Computed values

intermetallic PdNi6 (Immm) / GGA-PBEsol / longest distance from Ni to its first shell of neighbours 2.799 Å